1. Si–H hydrolysis step for SiH(SiH₃)₂-H in water, facilitated by NH₃ (silicon cluster model), 3 additional explicit water molecules, 1 M etchant, associative mechanism: PBE0-D3(BJ)/SMD//B3LYP-D4 (remark: this method missed its lab check; the change with temperature is unreliable) log10 of the pseudo-first-order Eyring rate constant per bond in s⁻¹ at 80 °C and 1 mol/L etchant -1.0
2. aqueous oxidation of the Si-Si bond of Si(SiH3)(OH)2-SiH3 (a cluster model of silicon) by H2O2 with F⁻, 3 additional explicit water molecules, 1 M preassociated etchant, stepwise oxidation: LC-ωPBE-D3(BJ)/SMD//B3LYP-D4 (remark: this method missed its lab check; the change with temperature is unreliable) log10(k_Eyring/s⁻¹) per bond at 80 °C with 1 mol/L pre-associated etchant -0.3
3. Si-C cleavage by HF₂⁻(aq) in Si(OH)₃-CH₂CH₂SiH₃ (cluster model for SiC or SiCO), extra explicit H2O: 3, etchant: 1 mol/L, pathway: direct, no adduct: LC-ωPBE-D3(BJ)/SMD//B3LYP-D4 (remark: this method missed its lab check; the change with temperature is unreliable) log10 of the pseudo-first-order Eyring rate constant per bond in s⁻¹ at 80 °C and 1 mol/L etchant -13.3
4. the aqueous cleavage of the Si-O bond of Si(OH)2F-OSi(OH)3 (a cluster model of SiO2) by HF, 3 further explicit waters, etchant at 1 mol/L, associative path: ωB97M-V/C-PCM//B3LYP-D4 (remark: this method missed its lab check; the change with temperature is unreliable) log10 of the pseudo-first-order Eyring rate constant per bond in s⁻¹ at 80 °C and 1 mol/L etchant 5.1